DFT results

When a sheet of Mo2WSe3Te3 is calculated with DFT-r2SCAN (remark: doubtful: the cell and its end members may not have kept one structure), the energy of mixing from WSeTe and MoSeTe as such sheets is -2.064 meV/atom.